DFT results

Compound; Space group; System; Method; Remark; Result
gas-phase dissociation AlBr3(thf) → AlBr3 + THF; -; thf: tetrahydrofuran; PBE0-D3(BJ)//ωB97X-D3(BJ); not checked against measurements; BDE(0 K) 1.52 eV
gaseous C3F3; -; name: trifluoropropargyl radical; ωB97X-D3(BJ); -; "shortest bond distance r(C–F) 1.297 Å; maximum C–F bond length 1.316 Å; r_min(C–C bond) 1.256 Å; maximum C-C bond length 1.325 Å"
intermetallic Al3Sc; Pm-3m; Ta_Al; DFT (r2SCAN); not checked against measurements; "formation energy relative to the most stable Ta site in the extreme Al-rich limit, where a native defect has zero formation energy 2.74 eV; formation energy relative to the most stable Ta site in the extreme Sc-rich limit, where a native defect has zero formation energy 0.00 eV; relative formation energy of Ta (most stable site = 0) at chemical potentials midway between the two limits 1.01 eV"
NbAs; I41md; free-standing 1.18 nm thick (001) film, 8 atomic layers, unlike faces with the top one Nb-terminated, with 8.3 Cl atoms/nm² adsorbed in an ordered layer on the top face, 300 K, current along the less conductive in-plane <100> axis; PBEsol on rescaled r2SCAN geometries; not checked against measurements; "conductance per unit width in the ballistic limit 3.94 G₀/nm; area-specific ballistic conductance G_bal/A 0.261 ×10¹⁵ S/m²; ballistic conductance per area normalized to the bulk value 4.81; CRTA conductivity divided by the bulk value at identical τ 2.93; ballistic conductance normalized to the clean-film value in the same crystallographic direction 0.714"
hexagonal La2O3; P-3m1; vacancy of La, net spin 1 μB at charge 0 and 0 μB at charge -1, in a metastable form at charge -1; DD-r2SCAN; "the same atoms are lower as another defect; such values missed their lab check"; "energy of the effective phonon mode at charge 0, 1D configuration coordinate for the 0/-1 transition 27 meV; reorganization energy in charge state -1, from the optimized geometry of charge state 0 1.58 eV; dimensionless Huang–Rhys coupling constant S for the defect relaxing in charge state -1 from its charge 0 geometry 48; energy of the effective phonon mode at charge -1, 1D configuration coordinate for the 0/-1 transition 30 meV; luminescence band width at 0 K for capture of an electron by the defect with charge 0 0.55 eV"
AlH2F* on Al/Rh-terminated RhAl(110); -; -; detailed balance with unit sticking on optB88-vdW//rev-vdW-DF2; the same calculation in rev-vdW-DF2 missed its lab check on binding energies; "log10 k_des (s⁻¹) at 200 °C -14.1; log10 k_des (s⁻¹) at 300 °C -8.9; log10 k_des (s⁻¹) at 400 °C -5.3"
F-covered AlN(0001) (3 F per 4 topmost Al); -; "surface Al atom (bonded to 3 N, and to Cl of the adsorbate; 1.7 Å below the adsorbate-free surface's top heavy atom) beside reacted AlCl3 (split into AlCl2 (on Al and F) and Cl (on Al)), areal coverage of 1.00 per square nanometer"; HSE06 ΔSCF on r2SCAN+rVV10 geometries; "its lab check passed, but had no case like this; the slab has an unscreened polarization field; the slab's own field lowers the top's lines by roughly 0.55 eV against the substrate's; its calibration, in a metal, may not carry over; other products may be lower"; binding energy E_b of the aluminum 2p3/2 level with respect to the vacuum level of the surface without adsorbates (calibrated to one measured line) 79.91 eV
baddeleyite-type HfO2; -; Ca_Hf; r2SCAN with HSE06 band edges + a polaron self-interaction correction; "a charge may not be stable; the host's gap may be too narrow; the carriers probably lie mostly on the host's atoms"; "trap level E_t − E_v (2−/−) 1.18 eV; trap depth E_c − E_t (2−/−) 4.50 eV"